With PET-OMat-S (machine-learned potential), we obtain for tetragonal MnIr<sub>4</sub>CuGa<sub>2</sub> in No. 123 (remark: not the ground state; without LO-TO splitting) a highest zone-center phonon frequency of 267 cm⁻¹. Calculations on LaY2Co4Ga2 in C2/m (+0.75% uniaxial strain along [001]) with PBEsol+DMFT yield a largest lasting moment of a d shell in the paramagnet of 0.430 μB, a largest instantaneous moment of a d shell of 1.502 μB and a mass enhancement of the quasiparticles of 1.548. Calculations on rhombohedral Li<sub>2</sub>InBiBr<sub>6</sub> in No. 148 with MACE-MPA-0 (machine-learned potential) yield a shear modulus (Hill average) of 6.37 GPa, a Young's modulus (Hill average) of 16.56 GPa, a Poisson's ratio (Hill average) of 0.300, a longitudinal speed of sound in a polycrystal of 2.379 km/s, a transverse speed of sound in a polycrystal of 1.272 km/s and an elastic Debye temperature of 130.0 K. With GW (G0W0@r2SCAN), we obtain for dolomite CaMgC<sub>2</sub>O<sub>6</sub> in No. 148 (+1.6% uniaxial strain along [11-20]) a theoretical band gap of 8.68 eV. Calculations on cubic TiS<sub>2</sub> with HSE12s yield a theoretical band gap of 0.33 eV. When TiS2 (CdI2 type, P-3m1) is measured, the band gap is 0.3 eV (single crystal). With SevenNet-l3i5 (machine-learned potential), we obtain for Pd7Al3 in C2/m (-2.4% biaxial strain in the (010) plane) an energy relative to the unstrained cell of 9.291 meV/atom and a mean in-plane stress, positive in tension of -4.475 GPa. Calculations on monoclinic Fe<sub>2</sub>Co<sub>5</sub>Ni<sub>5</sub> in No. 12 (+0.5% biaxial strain in the (010) plane) with PET-OMat-S (machine-learned potential) yield a volume of 11.0 Å³ per atom. Calculations on orthorhombic Sc<sub>2</sub>Zn<sub>3</sub>Si in No. 69 with r2SCAN yield a density of states within about 0.4 eV of the Fermi level of 0.511 states/eV per atom. Calculations on orthorhombic VFeCoPd in No. 47 with PBEsol (remark: doubtful) yield a density of 9.391 g/cm³, a mean distance to the nearest neighbour of 2.564 Å, a lattice constant a of 3.595 Å, a lattice constant b of 3.657 Å, a lattice constant c of 3.660 Å and a mean distance from the Pd site to its 12 nearest neighbours of 2.572 Å. Calculations on triclinic ZnGa<sub>2</sub>S<sub>2</sub>TeSe in No. 1 with PBEsol+U yield a hole mass (harmonic mean over directions) of 0.319 m_e. Calculations on tetragonal W<sub>5</sub>TaNi<sub>2</sub> in No. 115 with HSE06 yield a volume of 14.8 Å³ per atom. With r2SCAN+D3(BJ), we obtain for rhombohedral YZnPTe in No. 166 a formation energy of -1.04 eV per atom.